First-principles data

r2SCAN gives orthorhombic SrInGa in Imm2 a real part ε1 of the complex permittivity for 633 nm light of 8.7 and an imaginary permittivity ε″ at 633 nm of 29.

r2SCAN predicts that Zr4RhAl in I422 has a real part ε1 of the complex permittivity for 633 nm light of -6.0 and an imaginary permittivity ε″ at 633 nm of 17.